First-principles data

According to HSE06 ΔSCF on r2SCAN+rVV10 geometries, a Si atom (in a molecule with no bond to the surface; bonded to 3 O and C) of intact adsorbed (3-aminopropyl)triethoxysilane on SiO2(101) (α-cristobalite, single SiOH: 4.9 nm⁻²) (adsorbate coverage of 0.61 per nm²) (remark: not checked against measurements) has a core-level Si 2p3/2 binding-energy shift (relative to Si bonded to 3 O and C in gaseous APTES) of 0.38 eV. At the r2SCAN+rVV10//rev-vdW-DF2 level, AlH3(N(CH3)3) adsorbed on Al/Ni-terminated NiAl(110) precovered with 1.2 iPr-amd per nm² (1.64 nm² cell, iPr-amd: N,N'-diisopropylacetamidinate) (remark: the same calculation in rev-vdW-DF2 missed its lab check on clean surfaces; the clean surface's cell may differ in width) shows a change in adsorption energy from the clean surface (positive if weaker) of 0.41 eV.